Calculated properties

molybdenum-doped tetragonal ZrO$_2$ (P42/nmc), 12.5% of cation sites occupied by Mo, with compensating vacancies on 6.25% of cation sites (unstressed, disorder represented by a single Zr$_{26}$Mo$_4$O$_{64}$ quasirandom cell) was studied in HSE06 (remark: not checked against measurements; the tetragonal cell is distorted, and is tetragonal only on average), where its mean high-frequency relative permittivity equals 4.74.
tetragonal ZrO$_2$:Ti (P42/nmc, Ti at 12.5% of cations) (on a (001) polar-phase template at +2% epitaxial strain, in its own energetically favored orientation, one Zr$_{28}$Ti$_4$O$_{64}$ quasirandom configuration) was studied in PBEsol (remark: not checked against measurements; the tetragonal cell is distorted, and is tetragonal only on average), where its mean high-frequency relative permittivity equals 5.58.
Within r2SCAN+rVV10, polar orthorhombic (Pca21) Hf0.5Zr0.5O2 with S on 3.12% of the anion sites (unstressed, disorder represented by a single Hf$_{16}$Zr$_{16}$O$_{62}$S$_2$ quasirandom cell) (remark: not checked against measurements) is found to have a mean high-frequency relative permittivity of 5.11.
polar orthorhombic Hf$_{0.5}$Zr$_{0.5}$O$_2$ (space group Pca2_1) with 6.25% of the cations replaced by Sc and 3.12% of the anions replaced by F (unstressed, disorder represented by a single Hf$_{15}$Zr$_{15}$Sc$_2$O$_{62}$F$_2$ quasirandom cell) was studied in r2SCAN+rVV10 (remark: not checked against measurements), where its mean high-frequency relative permittivity equals 4.82.
Within r2SCAN+rVV10, charge-compensated Cr-doped tetragonal HfO$_2$ (P42/nmc) with Cr on 6.25% of cation sites and vacancies on 1.56% of O sites (unstressed, disorder represented by a single Hf$_{30}$Cr$_2$O$_{63}$ quasirandom cell) (remark: not checked against measurements; the tetragonal cell is distorted, and is tetragonal only on average) is found to have a mean high-frequency relative permittivity of 4.71.
charge-compensated Y-doped tetragonal Hf$_{0.25}$Zr$_{0.75}$O$_2$ (P42/nmc) with Y on 12.5% of cation sites and vacancies on 3.12% of O sites (unstressed, disorder represented by a single Zr$_{21}$Hf$_7$Y$_4$O$_{62}$ quasirandom cell) was studied in LDA (remark: not checked against measurements), where its mean high-frequency relative permittivity equals 5.32.
Within r2SCAN, Sc- and Ta-codoped o-Hf$_{0.5}$Zr$_{0.5}$O$_2$ (Pca2₁), Sc at 12.5% and Ta at 12.5% of the cation sublattice (unstressed, disorder represented by a single Hf$_{12}$Zr$_{12}$Sc$_4$Ta$_4$O$_{64}$ quasirandom cell) (remark: not checked against measurements) is found to have a mean high-frequency relative permittivity of 4.95.
Within HSE06, monoclinic (P21/c) ZrO2 with N on 1.56% of the anion sites and F on 1.56% of the anion sites (no external stress, supercell composition Zr$_{32}$O$_{62}$NF) (remark: not checked against measurements) is found to have a mean high-frequency relative permittivity of 4.53.